## bismuth nickel selenide (BiNiSe) (P213, cubic), (100) face
RPBE results
RPBE ΔE_ads(*H): 0.18 eV
RPBE Ead(OH): 0.64 eV
relative adsorption energy Ead(H) − Ead(OH) at the RPBE level: -0.46 eV

## molybdenum cobalt arsenide (MoCoAs) (Pnma, orthorhombic), (100) face
RPBE results
RPBE ΔE_ads(*H): -0.46 eV
RPBE Ead(OH): -0.738 eV
relative adsorption energy Ead(H) − Ead(OH) at the RPBE level: 0.28 eV

## Mg2Pd5Tl intermetallic (Pbam, orthorhombic), (201) face
RPBE results
RPBE ΔE_ads(*H): -0.47 eV

## zirconium nickel nitride (Zr6Ni2N) (C2/m, monoclinic), (001) face
RPBE results
RPBE ΔE_ads(*H): -0.88 eV

## Pd6Ag5Sn intermetallic (P2/m, monoclinic), (001) face
RPBE results
RPBE ΔE_ads(*H): -0.21 eV

## V2RuOs intermetallic (Fm-3m, cubic), (110) face
RPBE results
RPBE ΔE_ads(*H): -0.651 eV

## lutetium platinum silicide (LuPtSi) (Pnma, orthorhombic), (101) face
RPBE results
RPBE ΔE_ads(*H): -0.38 eV
RPBE ΔE_ads(*S): -1.97 eV
RPBE adsorption energy of H relative to that of S: 1.59 eV

## FeCo3 intermetallic (Pm-3m, cubic), (111) face
RPBE results
RPBE ΔE_ads(*H): -0.48 eV
RPBE Ead(OH): -0.19 eV
relative adsorption energy Ead(H) − Ead(OH) at the RPBE level: -0.29 eV

## TbNbRu2 intermetallic (P4/mmm, tetragonal), (001) face
RPBE results
RPBE ΔE_ads(*H): -0.73 eV

## zirconium aluminum carbide (ZrAl4C4) (P-3m1, trigonal), (0001) face
RPBE results
RPBE ΔE_ads(*H): -0.45 eV

## SrMg4In8 (I4/mmm), (100) surface
RPBE results
remark: relaxed again to a volume 8% larger than its try's
RPBE ΔE_ads(*H): 0.04 eV

## tricopper arsenide (Pm-3m, cubic), (111) face
RPBE results
RPBE ΔE_ads(*H): -0.26 eV
RPBE ΔE_ads(*O): 1.07 eV
RPBE adsorption energy of H relative to that of O: -1.32 eV

## Ti8CN7 (Fm-3m, cubic), (100) face
RPBE results
RPBE ΔE_ads(*H): 0.30 eV
RPBE ΔE_ads(*N): 0.04 eV
RPBE adsorption energy of H relative to that of N: 0.251 eV

## chromium titanium telluride (Cr3TiTe8) (R-3m, rhombohedral), (0001) face
RPBE results
RPBE ΔE_ads(*H): 0.74 eV
RPBE ΔE_ads(*Cl): 0.45 eV
RPBE adsorption energy of H relative to that of Cl: 0.28 eV

## Mg3GaN (Pm-3m), (100) surface
RPBE results
RPBE ΔE_ads(*H): -0.20 eV

## Ta2Be3Al intermetallic (P63/mmc, hexagonal), (0001) face
RPBE results
RPBE ΔE_ads(*H): -0.74 eV
RPBE ΔE_ads(*S): -2.30 eV
RPBE adsorption energy of H relative to that of S: 1.55 eV